DFT results

tetragonal Ag1 Al1 Pd2 in P4/mmm; HSE06; elastic Debye temperature: 306.7 K
CaBiO3 in R3; SevenNet-l3i5+D3(BJ) (machine-learned potential); energy of formation: -2.0 eV per atom